First-principles data

Within r2SCAN meta-GGA, interstitial silver in α-gallium oxide (space group R-3c) (remark: the guest may have taken a host atom's site) is found to have a Bader charge on Ag for defect charge state q = +5 of 1.50 e.